DFT results

## Ni4CoO8 (C2/m)
hybrid DFT (HSE06) results
ε_inf: 7.07
lowest zone-center optical phonon frequency: 146 1/cm
frequency of the highest optical mode at the Γ point (LO–TO splitting included): 729 1/cm
mean polar phonon frequency: 296 1/cm
largest principal refractive index: 3.04

## O4Sn2Ti (P42/mbc, tetragonal)
DFT-PBEsol results
mean atomic volume: 15 Å³/atom